DFT-r2SCAN run on Sr2FeMoO6 [I4/m], Nb substituting for Mo, 1 in 4 finished: lattice parameter along the a axis = 5.567 Å, cell length c = 7.954 Å, average of the 6 shortest interatomic distances from the doping site = 1.980 Å, relative variation of the volume per atom = 0.642 %
rVV10 run on orthorhombic RhTi₃ [Cmcm] (remark: doubtful: it includes the strain energy of another functional's geometry) finished: E_f = -0.4 eV per atom
WC run on orthorhombic Mg₂SiZn(010) surface [Amm2], t_film = 7.8 Å finished: density of states within about 0.2 eV of the Fermi energy = 0.436 states/eV per atom
rVV10 run on rhombohedral AgSb₂Te₄ [R3̄m], nanosheet, layer count 2 finished: WF = 5.0 eV